Computed values

formula & case & method & remark & segregation energy to the free surface, referenced to a substitutional solute in bulk Mo, without solute migration to another surface site after cleavage (negative favours segregation) [eV] \\
\hline
Mo (bcc) sigma-5 (210)[001] symmetric tilt boundary containing Ag & one solute atom per 0.89 nm² & r²SCAN & not checked against measurements & -1.59 \\